DFT results

methylated a-SiO2 slab modeling SiOCH, bearing 2.8 Si-CH3 groups and 1.4 OH groups per nm², reaction O-H* + MoCp2H2 → O-MoH(C5H5)2* + H2 (MoCp2H2 = bis(cyclopentadienyl)dihydridomolybdenum), 1.45 nm² cell
functional: r2SCAN+rVV10
remark: not checked against measurements; one patch of a glass that a learned potential made; the slab may have a lower form
ΔE, separated reactants → adsorbed products: -0.59 eV
net reaction energy with reactants and products at infinite separation: -0.52 eV
E_des of the gaseous product: 0.07 eV

AlN(0001) slab in which three of every four top aluminum atoms carry NH2 and the fourth carries NH3, reaction NH2* + BuSH → SBu* + NH3 (BuSH = butanethiol), 1.00 nm² cell
functional: HSE06-D3(BJ)//r2SCAN+rVV10
remark: not checked against measurements; the polar slab has an unscreened field
ΔE, separated reactants → adsorbed products: -0.24 eV
net reaction energy with reactants and products at infinite separation: 0.03 eV
E_des of the gaseous product: 0.28 eV

the reaction cod* → cyclo[CCH2CH2CHCHCH2CH2CH]* + H* on Ir(211), cod: 1,5-cyclooctadiene
functional: rev-vdW-DF2
remark: not checked against measurements
reaction energy for separately adsorbed reactants and products: -0.42 eV

amorphous HfO2 with 6.7 OH/nm², reaction O-H* + SiMe2(tBu)(NMe2) → O-SiMe2(tBu)* + HNMe2 (SiMe2(tBu)(NMe2) = (tert-butyl)(dimethylamino)dimethylsilane), 1.19 nm² cell
functional: rev-vdW-DF2//r2SCAN+rVV10
remark: not checked against measurements; one patch of a glass that a learned potential made
ΔE, separated reactants → adsorbed products: -1.16 eV
net reaction energy with reactants and products at infinite separation: -0.83 eV
E_des of the gaseous product: 0.33 eV

the reaction cyclo[CH2CH2CH2CH2CH]* → cyclo[CH2CH2CH2CHCH]* + H* on Co(0001)
functional: RPBE//rev-vdW-DF2
remark: not checked against measurements
reaction energy for separately adsorbed reactants and products: -0.30 eV

Si0.5Ge0.5(100)-(2×1), with one F on each dimer atom, etch step (*Ge)(*Si)SiF2 + F(g) → (*Si)SiF3 + *Ge• (F• breaking the Si-Ge back bond, from the Si side; once the site has reacted with 1 F2), at a site where one Si atom starts bonded to F at 1.59, F at 1.59, Si at 2.34, Ge at 2.38 Å, 1.22 nm² cell
functional: RPBE//r2SCAN+rVV10
remark: not checked against measurements; its electronic state is in doubt; one random arrangement of the alloy
reaction energy from the separated reactants to the product: -3.74 eV

CH3* → CH2* + H* on CH3-precovered Rh(111) (7.9 CH3/nm²), 1.01 nm² cell
functional: optB88-vdW//rev-vdW-DF2
remark: not checked against measurements; the layer rearranges into a higher form than its reference, and a lower one may exist; the search may have missed a lower arrangement of the layer
reaction energy for separately adsorbed reactants and products: 0.28 eV

*HCO → *CO + *H on the Al/Co-terminated CoAl(110) facet
functional: r2SCAN+rVV10//rev-vdW-DF2
remark: not checked against measurements; the slab's lower magnetic state isn't used
reaction energy for separately adsorbed reactants and products: -1.18 eV